Simulation summary

Task: estimate the r2SCAN result for Ge2Hf3 (space group P4/mbm, tetragonal).
Answer: states at the Fermi level 0.60 per eV per atom